Calculated properties

We ran PBEsol on Mn2ReCSn in P4/mmm and found that its formation energy per atom is 0.08 eV atom⁻¹.
When TaWRu2 in Pmmm is calculated with PBEsol, the formation energy per atom is -0.04 eV atom⁻¹.
When HfSSe in P-6m2 is calculated with r2SCAN (remark: doubtful: it includes the strain energy of another functional's geometry), the formation energy per atom is -1.45 eV atom⁻¹.
When a freestanding sheet of ZrVAs2Cl2 is calculated with AM05 (remark: doubtful: it includes the strain energy of another functional's geometry), the formation energy per atom is -0.73 eV atom⁻¹.
We ran PET-MAD-S 1.6 (machine-learned potential) on MoPF in P-6m2 (remark: doubtful: it includes the strain energy of another functional's geometry) and found that its formation energy per atom is -0.77 eV atom⁻¹.
We ran SCAN on Sr2ZrPbO6 in P4/mmm (remark: doubtful: it includes the strain energy of another functional's geometry) and found that its formation energy per atom is -2.73 eV atom⁻¹.
We ran LDA on NbWS2Se2 in P3m1 and found that its formation energy per atom is -0.94 eV atom⁻¹.
We ran LDA on chromium niobate (CrNbO4) in Cmmm (remark: doubtful: it includes the strain energy of another functional's geometry) and found that its formation energy per atom is -2.55 eV atom⁻¹.
When RhCo2 in C2/m is calculated with LDA (remark: doubtful: it includes the strain energy of another functional's geometry), the formation energy per atom is 0.09 eV atom⁻¹.
When NaRb3H4 in Pmmm is calculated with LDA, the formation energy per atom is -0.33 eV atom⁻¹.
When HfZrGe2O8 in Pm is calculated with MACE-MPA-0 (machine-learned potential), the formation energy per atom is -2.62 eV atom⁻¹.
We ran PET-OMAD-S+D3(BJ) (machine-learned potential) on In2SeS in P-6m2 and found that its formation energy per atom is -0.50 eV atom⁻¹.
When FeZn13 in C2/m is calculated with PET-OMat-S (machine-learned potential), the formation energy per atom is -0.04 eV atom⁻¹.
We ran SevenNet-l3i5+D3(BJ) (machine-learned potential) on ZrPtP2Br2 in Pm (remark: doubtful: it relaxed to a cell whose proportions differ from the given one's by over 8%) and found that its formation energy per atom is -0.77 eV atom⁻¹.
We ran r2SCAN on NbZr2O6 in P-3m1 and found that its formation energy per atom is -3.29 eV atom⁻¹.
When CrRuCN in R3m is calculated with SevenNet-0 (machine-learned potential) (remark: doubtful: it relaxed to a cell whose proportions differ from the given one's by over 8%), the formation energy per atom is 0.13 eV atom⁻¹.
We ran r2SCAN+D3(BJ) on Al4Se3S in P3m1 and found that its formation energy per atom is -0.87 eV atom⁻¹.
We ran PET-OMAD-S (machine-learned potential) on CuAsSe2 in P-4m2 and found that its formation energy per atom is 0.02 eV atom⁻¹. When CuAsSe2 (phase not stated) is measured, the formation enthalpy is -73.8 kJ/mol (298 K, EMF).
When Bi2SbTe3 in P-3m1 is calculated with PBEsol, the formation energy per atom is -0.06 eV atom⁻¹.
When copper(II) sulfide (CuS) in Fm-3m is calculated with MACE-MPA-0 (machine-learned potential) (remark: doubtful: it includes the strain energy of another functional's geometry), the formation energy per atom is -0.04 eV atom⁻¹. In the lab, CuS (covellite, P63/mmc) shows a formation enthalpy of -53.1 kJ/mol (298.15 K).
When Au2PdSn in Fm-3m is calculated with PBEsol, the formation energy per atom is -0.16 eV atom⁻¹.
When Pb5S4Te in I4/m is calculated with SevenNet-l3i5 (machine-learned potential), the formation energy per atom is -0.49 eV atom⁻¹.
When CaSrTiZrO6 in F-43m is calculated with r2SCAN (remark: doubtful: it includes the strain energy of another functional's geometry), the formation energy per atom is -3.48 eV atom⁻¹.
We ran PBE on Tl12NFBr8 in P4/m and found that its formation energy per atom is -0.73 eV atom⁻¹.